Simulation summary

formula; system; functional; remark; +2/0 trap level above the In0.5Ga0.5As valence band edge [eV]
V_O with 2 H added near the interface of Al2O3 on As-terminated In0.5Ga0.5As(001); 1.0 Å into amorphous Al2O3 from interface 1, the upper As-terminated In0.5Ga0.5As(001) face against Al2O3; HSE06; "one site in one model; one charge is only metastable; the passivant doesn't stay bonded at the defect; includes a wider rearrangement of the stack; this method missed its lab check"; -0.80